Computed values

When tetragonal AgCsTe [P4/nmm, No. 129] (element: Ag) is calculated with PBEsol, harmonic, the frequency of the lowest optical phonon at the zone's centre by PBEsol (negative if imaginary) is -8 cm⁻¹, the highest phonon at Γ without the LO shift by PBEsol is 113 cm⁻¹, the lowest phonon among the waves that double the cell (negative if imaginary) by PBEsol is -9 cm⁻¹, the most imaginary phonon (negative, or 0 if there is none) by PBEsol is -9 cm⁻¹ and the top of the phonon spectrum by PBEsol is 119 cm⁻¹.

We ran PBEsol, harmonic on tetragonal SnInNaTe₄ [I-4, No. 82] (element: In) and found that its frequency of the lowest optical phonon at the zone's centre by PBEsol (negative if imaginary) is 35 cm⁻¹, its highest phonon at Γ without the LO shift by PBEsol is 185 cm⁻¹, its lowest phonon among the waves that double the cell (negative if imaginary) by PBEsol is 12 cm⁻¹, its most imaginary phonon (negative, or 0 if there is none) by PBEsol is 0 cm⁻¹, its top of the phonon spectrum by PBEsol is 191 cm⁻¹ and its mean phonon frequency by PBEsol is 102 cm⁻¹.